PBEsol predicts that NbTi2Ru3 in P4/mmm (on the lattice of ZrTi2Ru3) has a lowest zone-centre optic mode frequency (negative when imaginary) of 99.42 cm-1.
SevenNet-0 (machine-learned potential) predicts that FH2Tl3 in I4/mmm, #139 (lattice parameters set to K3H2F values) has a lowest zone-centre optic mode frequency (negative when imaginary) of -191.9 cm-1.
PET-MAD-S 1.6 (machine-learned potential) gives alpha-titanium in P63/mmc, #194 ((10-10) in-plane biaxial strain of -2.4%) a lowest zone-centre optic mode frequency (negative when imaginary) of 115.0 cm-1.
PET-OMat-S (machine-learned potential) gives Al2InY6Zn3 in Immm, #71 a lowest zone-centre optic mode frequency (negative when imaginary) of 50.44 cm-1.
PET-OMAD-S (machine-learned potential) predicts that Cu3MgPd2 in P4/mmm, #123 (lattice parameters set to Pd2AgCu3 values) has a lowest zone-centre optic mode frequency (negative when imaginary) of 103.7 cm-1.
PBEsol gives Ag4GeZn4 in I4/mmm, #139 a lowest zone-centre optic mode frequency (negative when imaginary) of 57.64 cm-1.
PBEsol gives Pd7Ti in Fm-3m, #225 ((001) in-plane biaxial strain of -1.5%) a lowest zone-centre optic mode frequency (negative when imaginary) of 37.96 cm-1.
PBEsol predicts that Ba2LaO6Ta in C2/m, #12 ((001) in-plane biaxial strain of -3%) has a lowest zone-centre optic mode frequency (negative when imaginary) of 95.01 cm-1, an average high-frequency dielectric constant of 4.783 and an isotropically averaged refractive index n(λ → ∞) of 2.187.